With r²SCAN+rVV10, we obtain for AuKSe (space group #63) a formation energy of -0.80 eV per atom.